{"formula": "KTl2InBr4", "sg": "P2/m", "xc": "r2SCAN+rVV10", "electrons per atom (filled shells, K 3p)": 6.0, "band centre from the valence band top (filled shells, K 3p) [eV]": -13.48, "electrons per atom (filled shells, Tl 6s)": 2.0, "band centre from the valence band top (filled shells, Tl 6s) [eV]": -4.56, "electrons per atom (filled shells, Tl 6p)": 0.8, "electrons per atom (filled shells, In 5s)": 1.9}
{"formula": "rhombohedral CSbTi2", "sg": "#166", "xc": "r2SCAN", "absorption of a small sphere in water (400 to 700 nm) [μm²/μm³]": 17, "absorption of a small sphere in water (700 to 1350 nm) [μm²/μm³]": 5.7}
{"formula": "tetragonal La9Mg5Ni4", "sg": "#123", "xc": "r2SCAN", "colour CIELAB (L*)": 80, "colour CIELAB (a*)": 0.00, "colour CIELAB (b*)": 4, "colour CIELAB (C*)": 4}
{"formula": "monoclinic I6Rb2U", "sg": "#14", "xc": "r2SCAN+U", "mean Bader charge (Rb) [e]": 0.85, "mean Bader charge (U) [e]": 2.03, "mean Bader charge (I) [e]": -0.62}
{"formula": "monoclinic Al2MgSe2Te2", "sg": "#5", "xc": "r2SCAN+rVV10", "hydrostatic bulk modulus [GPa]": 36.1}
{"formula": "monoclinic Ca3Ni4Zn2", "sg": "#12", "xc": "r2SCAN", "remark": "metallic, and in good metals electrons carry most of the heat", "bulk over shear modulus": 2.29, "longitudinal sound speed [km/s]": 4.79, "transverse sound speed [km/s]": 2.52, "mean sound speed [km/s]": 2.81, "Debye temperature [K]": 318, "minimum lattice thermal conductivity [W/(m K)]": 0.79}
{"formula": "orthorhombic HfSe5", "sg": "#63", "xc": "r2SCAN+rVV10", "shear modulus [GPa]": 15.4, "Young's modulus [GPa]": 39.7, "Poisson ratio": 0.29, "density [g/cm³]": 6.10, "hydrostatic bulk modulus [GPa]": 25.4, "universal anisotropy index": 12}
{"formula": "monoclinic IrO6SrY2", "sg": "#14", "xc": "r2SCAN", "electron density of states mass [m_e]": 11, "effective density of conduction states at 300 K [per cm³]": 8.7e+20, "distance to the next conduction band of its spin [eV]": 0.00, "hole mass [m_e]": 10, "hole density of states mass [m_e]": 8.3, "effective density of valence states at 300 K [per cm³]": 6e+20}